At the DFT-PBE level, In4PbI6 in Pbam shows a harmonic average of the effective mass of holes over crystal directions of 0.561 m_0.
According to DFT (r2SCAN), InAu4Ge in P-6m2 has a density of states within about 0.2 eV of the Fermi energy of 0.311 states/eV per atom.